Simulation summary

formula  space group  measured  theory  bulk modulus [GPa]
MgNiO2  Pnnm, No. 58  -  r2SCAN+U  185
magnesium carbodiimide  I-42d, No. 122  -  DFT (r2SCAN)  251
Na2RhSnO6  P21/c, No. 14  -  DFT (r2SCAN)  136
CuCd4O5  P21/c, No. 14  -  r2SCAN+U  141
CaFe8In4V2O24  P-3m1, No. 164  -  r2SCAN+U  159
Mo2Te3Se  P3m1, No. 156  -  r2SCAN+rVV10  42
K2Ni2(PO4)3  P212121, No. 19  -  DFT (r2SCAN)  98
yttrium monoaluminate  Imma, No. 74  YAlO3 (Pnma): bulk modulus = 192 GPa  DFT (r2SCAN)  207
Cs2FeAuCl6  I4/mmm, No. 139  -  r2SCAN+U+rVV10  26
CrO(PO4)  Pnma, No. 62  -  r2SCAN+U  40
KCu3Mg2Ru2O12  Pn-3  -  r2SCAN+U  172
AlCr4SiS8  P21, No. 4  -  r2SCAN+U  60
Nb2VS4  Pbcn, No. 60  -  r2SCAN+rVV10  105
TaNb4Fe4Ge4  I4/m, No. 87  -  DFT (r2SCAN)  182
ErCrCoSi2  P4/mmm, No. 123  -  DFT (r2SCAN)  129
CsCuZnF6  Cm, No. 8  -  r2SCAN+U  61
Hg2Ru2O7  Fd-3m  -  r2SCAN+rVV10  188
In4Bi3Sb  I-42m, No. 121  -  r2SCAN+rVV10  40
LiMnOsTcO6  C2  -  r2SCAN+U  149
KCd2MnO4(OH)4  P-1, No. 2  -  DFT (r2SCAN)  26
K2CaY2Te5  R3m  -  r2SCAN+rVV10  32
Ti3PbN  Pm-3m, No. 221  -  DFT (r2SCAN)  140
V2O5  Pnma  V2O5 (Pmmn): bulk modulus = 50 GPa  r2SCAN+rVV10  53
BaIn2Ge2As2  R3m, No. 160  -  r2SCAN+rVV10  54
CoNi8  Cmcm, No. 63  -  DFT (r2SCAN)  217
MgB2C2  Pnnm, No. 58  -  r2SCAN+rVV10  148
WRe4OsC3  P63mc, No. 186  -  DFT (r2SCAN)  417
TiCrIr2  I4/mmm, No. 139  -  DFT (r2SCAN)  241
spinel trinickel tetraselenide  -  -  DFT (r2SCAN)  88
Nb2W6Mn  P-3m1  -  DFT (r2SCAN)  238
Ti5Mn4  I4/mmm, No. 139  -  DFT (PBEsol)  166
MnMoN  Pmn21, No. 31  -  DFT (PBEsol)  243